When Zr2N2IBr [Pmm2] is calculated with r2SCAN+D4, the magnetic moment is 0.00 μB/atom. We ran G₀W₀@r2SCAN (with r2SCAN's spin-orbit coupling added) on Cs$_{2}$Sn$_{2}$O$_{3}$ [I2$_{1}$3, No. 199] and found that its calculated least direct gap by G0W0 with spin-orbit coupling is 2.81 eV and its calculated excess of the least direct gap over the band gap by G0W0 with spin-orbit coupling is 0.00 eV. When CaPb$_{2}$F$_{6}$ [P$\bar{6}$2m, No. 189] is calculated with HSE06, the calculated least direct gap is 4.27 eV. We ran r²SCAN on PdGaGe [F-43m] and found that its volume is 17.6 Å³/atom. When northupite (Na$_{3}$Mg(CO$_{3}$)$_{2}$Cl) is calculated with r²SCAN, the density is 2.41 g/cm³, the energy above competing phases is -7 meV/atom and the cohesive energy is 5.02 eV/atom. Experimentally, it has a density of 2.38 g/cm³ (northupite). When Pt$_{3}$Pb$_{2}$Se$_{2}$ [Pmmn, No. 59] is calculated with r2SCAN+rVV10, the width of the hyperbolic range of photon energy is 0.00 eV, the chroma C* is 2, the lightness L* is 76, the redness a* is -2, the yellowness b* is 1 and the least plasma energy over polarisations is 2.33 eV. When NaAu$_{4}$Hg$_{2}$ [R$\bar{3}$m, No. 166] is calculated with PBE, the formation energy is -0.13 eV/atom. We ran r²SCAN on LiCuAl [P3m1, No. 156] and found that its width of the hyperbolic range of photon energy is 0.00 eV, its chroma C* is 6, its lightness L* is 76, its redness a* is 3, its yellowness b* is -5 and its least plasma energy over polarisations is 5.85 eV.